First-principles data

crystal & space group & system & functional & remark & result \\
\hline
SnSSe (S-Sn-Se from the bottom) on SnSe$_2$ bilayer with the top layer displaced halfway from the AbC AbC toward the AbC BcA stacking & - & stacking listed bottom to top, anions in uppercase, layers strained to a common in-plane lattice constant & HSE06-D3(BJ) on r²SCAN+rVV10 geometries & not checked against measurements & Δφ (electrostatic potential in vacuum, above minus below) 287.7 mV \\
amorphous Ga-Zn oxide (Ga:Zn = 1:1) & - & O atom (bonded to 3 Ga at 1.84 to 1.89 Å), defect-free, quenched sample 6 & LAK on r²SCAN geometries & such values missed their lab check; a learned potential made the glass & ¹⁷O quadrupole coupling C_Q (eQV_zz/h) 5.57 MHz \\
Cl diffusion along the coincidence interface between Rh (111) and the N-terminated (0001) face of WC-type TaN & - & commensurate 16:13 interface supercell, rotated 13.9°, TaN strained 1.5%/1.5% & GGA-PBEsol & the same calculation in r2SCAN missed its lab check; an idealized interface & activation energy for migration of the Cl–vacancy pair on Rh sites along [$\bar{1}$01] 2.39 eV; activation energy for migration of the Cl–vacancy pair on Rh sites along [1$\bar{2}$1] 2.39 eV \\
CHCCHCHCHC adsorbed on Al/Ru-terminated RuAl(110) & - & - & RPBE//rev-vdW-DF2 & the same calculation in rev-vdW-DF2 missed its lab check & reaction energy of formation from gaseous CH$_4$ and gaseous H$_2$ 7.46 eV \\
amorphous InGaZnO_x (In/Ga/Zn molar ratio 2/1/3) & - & Ga atom (bonded to 4 O at 1.81 to 1.89 Å), melt-quench model no. 6, without defects & r²SCAN with semicore states & such values missed their lab check; a learned potential made the glass & ⁷¹Ga QCC (C_Q) 16.7 MHz \\
bare (110) facet of IrO$_2$ & - & etch step *OH + *OH → *O + H2O(g) (H2O forming from OH and a neighbouring OH; once the site has reacted with 2 HF), cell area 1.20 nm² & r²SCAN+rVV10 & - & Bader atomic charge of the reacting hydrogen atom in the transition-state structure 0.62 e \\
reaction NiCp(NO)(g) + 4 N2O(g) → Ni(s) + 5 CO(g) + 5/2 H2(g) + 9/2 N2(g) & - & - & r²SCAN+rVV10//rev-vdW-DF2 & this method missed its lab check, putting depositions too far uphill & electronic energy change of the reaction, ΔE -5.63 eV; Gibbs free energy change at 200 °C for gaseous reactants and products each at 1 bar -11.55 eV; Gibbs free energy change at 300 °C for gaseous reactants and products each at 1 bar -12.59 eV; Gibbs free energy change at 400 °C for gaseous reactants and products each at 1 bar -13.64 eV \\
wurtzite ZnO & - & Cu–Mg defect pair (Cu$_{\mathrm{Zn}}$–Mg$_{\mathrm{Zn}}$), charge +1, spin 1, about C1 symmetry, nucleus: Mg with 4 O at 1.95 to 1.97 Å, part of the defect, 3.29 Å from the atom with the most spin & DD-PBE0 on HSE06 geometries & the isotropic part lacks core polarization & ²⁵Mg Fermi contact term a$_{iso}$ 0.38 MHz; anisotropic ²⁵Mg hyperfine coupling constant b (A∥ = a + 2b) -0.11 MHz \\
gaseous PtHMe(cod) & - & name: (1,5-cyclooctadiene)hydrido(methyl)platinum & ωB97X-D3(BJ) & - & Hirshfeld atomic charge of Pt 0.27 e; Hirshfeld net atomic charge of the lone H substituent at the central Pt -0.11 e; methyl ligand Hirshfeld charge q(Me) -0.22 e; net Hirshfeld charge on 1,5-cod 0.05 e \\
additional aluminum atom in the amorphous Ta$_2$O$_5$ matrix & - & charge q = +3, average of all cells & PBEsol on r²SCAN geometries & not checked against measurements; a learned potential made the glass & E$_m$ for migration 10 Å away from the lowest-energy site 2.35 eV \\
NbAl$_3$ & #139 & Co substituting for Al (Co$_{\mathrm{Al}}$), energetically preferred site among the inequivalent ones & r²SCAN & - & partial charge on cobalt from Bader analysis -0.89 e; magnetic moment on the Co atom 1.72 μB; relaxation volume -2.0 Å^3; shortest Co-Al interatomic distance 2.66 Å; shortest Co-Nb interatomic distance 2.90 Å \\
bare (010)-oriented β-Ga$_2$O$_3$ surface & - & surface Ga atom (bonded to 3 O, and to O of the adsorbate; 0.1 Å above the adsorbate-free surface's top heavy atom) beside intact adsorbed hexafluoroacetylacetone (enol), surface coverage 0.73 nm⁻² & HSE06 ΔSCF on r²SCAN+rVV10 geometries & its lab check passed, but had no case like this; the surface is metastable, as it has a lower form; at best metastable, as a reacted form is lower; a bond of the surface opens & E$_B$(Ga 2p3/2) − E$_B$(substrate Ga 2p3/2) 0.47 eV \\
zinc-blende SiGe & F-43m & interstitial Mn, an ordered alloy, charge 0, spin 3/2, about C3v symmetry, nucleus: Si with 4 Ge at 2.40 Å, 9.91 Å from the atom with the most spin, mean of 3 alike & HSE06 & the ground state is unsure; the isotropic part lacks core polarization & ²⁹Si HFC A$_{xx}$ (principal value of smallest magnitude) 3.53 MHz; middle principal silicon-29 HFC value by magnitude 3.56 MHz; largest-magnitude principal value of the ²⁹Si hyperfine tensor 3.81 MHz \\
HfNF$_2$(ads) → HfF$_2$(ads) + N(ads) on HfN(100) (Hf/N termination) & - & - & RPBE//rev-vdW-DF2 & this method puts whole depositions too far uphill & ΔE$_{rxn}$ (species adsorbed separately) 2.24 eV \\
amorphous InGaZnO_x (In/Ga/Zn molar ratio 5/1/6) & - & O atom (bonded to 1 In and 3 Zn; 3.32 Å from the defect) at interstitial H (charge +1; as a hydroxyl; nearest metals Zn at 2.4 Å, Ga at 2.5 Å, In at 2.7 Å, In at 2.7 Å and In at 3.0 Å) & r²SCAN & such values missed their lab check; a learned potential made the glass; includes a lasting rearrangement of the glass & ¹⁷O quadrupole coupling C_Q (eQV_zz/h) -3.30 MHz; asymmetry parameter η of the electric field gradient tensor 0.26 \\
clean m-ZrO$_2$($\bar{1}$11) & - & C atom (in C6H18HfN3; bonded to 3 H and N; one of 6 alike) of the adsorbed product of the step Hf(NMe2)4 → Hf(NMe2)3* + NMe2*, surface coverage 0.75 nm⁻² & PBEsol ΔSCF on r²SCAN+rVV10 geometries & not checked against measurements; the product may have lower forms & carbon 1s core-electron binding-energy shift relative to C bonded to 3 H and N in gaseous Hf(NMe2)4, averaged over 8 such atoms -0.10 eV \\
clean (100) surface of silicon with p(2×2) ordering of buckled dimers & - & Cl atom (bonded to Mo) of intact adsorbed MoCl5, surface coverage 0.85 nm⁻² & HSE06 ΔSCF on r²SCAN+rVV10 geometries & not checked against measurements; may be in another magnetic state; at best metastable, as a reacted form is lower; less sure, as electrons probably drifted into a level that the hole pulls down & Cl 2p3/2 binding energy shift relative to Cl bonded to H in gas-phase HCl -3.68 eV \\
pristine Pt(111) & - & ordered monolayer of the carboxylic acid C7H6O2 (R-COOH → RCOO* + ½ H2, R = phenyl), grafting density 4.28 molecules/nm², 2 per simulation cell & rev-vdW-DF2 & this kind of calculation missed its lab check & film thickness from the topmost atom of the uncoated substrate to the topmost atom of the monolayer, ignoring hydrogen 6.9 Å \\
Cu & #225 & ordered substitutional alloy with Rh occupying 1/16 of the Cu sites, Cu$_{15}$Rh (neutral, Im-3m), loaded in tension along [110] with the transverse and shear stresses relaxed & RPBE & - & true stress at 10% elongation 4.26 GPa \\
the reaction (CH3)2NNH2* → CH3N(CH2)NH2* + H* on Mo(110) precovered with 5.3 Br per nm² & - & 1.12 nm² cell & r²SCAN+rVV10//rev-vdW-DF2 & the same calculation in rev-vdW-DF2 missed its lab check on clean surfaces' barriers & activation energy (E$_a$) relative to the adsorbed reactant state 0.52 eV; coverage-induced shift of the transition-state energy from its clean-surface value, both relative to the gas phase 0.74 eV \\
α-Al$_2$O$_3$ & #167 & Zr–H defect pair (Zr$_{\mathrm{Al}}$–H$_{\mathrm{i}}$), charge +1, spin 1/2, about C1 symmetry, nucleus: O with 4 Al at 1.88 to 1.99 Å and 1 H at 2.15 Å, 2.15 Å from the atom with the most spin & HSE06 & this charge is never the stable one & principal component of A(¹⁷O) with the smallest absolute value -10.9 MHz; ¹⁷O principal hyperfine coupling constant (middle by magnitude) -11.0 MHz; largest-magnitude principal value of the ¹⁷O hyperfine tensor -28.7 MHz; core-polarisation term of the isotropic ¹⁷O HFCC 4.37 MHz \\
wurtzite AlN & - & Sc–N defect pair (Sc$_{\mathrm{Al}}$–N$_{\mathrm{i}}$), charge +2, C1 but nearly Cs symmetry, local vibrational mode: the only one, mainly a stretch of N-N & HSE06 at r²SCAN's lattice & - & vibrational frequency in the harmonic approximation 1996 cm^-1 \\
the reaction MoNBr* + H* → MoN* + HBr* on Mo/N-terminated β-Mo2N(001) & - & - & rev-vdW-DF2 & this method puts whole depositions too far uphill & ΔE$_{rxn}$ (species adsorbed separately) 2.63 eV \\
the reaction HCHO* → CH2* + O* on Rh(111) precovered with 3.0 CH2CHCH2 per nm² & - & 1.01 nm² cell & r²SCAN+rVV10//rev-vdW-DF2 & the same calculation in rev-vdW-DF2 missed its lab check on clean surfaces' barriers; any barrier to entering the layer is left out; the slab's lower magnetic state isn't used & E$_a$,app (from the gas-phase reactant) -0.24 eV \\